Calculated properties

yttrium scandium gallium nitride YScGaN3 in Imm2, under 15 GPa pressure
functional: SevenNet-l3i5 (machine-learned potential)
atomic volume: 11 Å^3/atom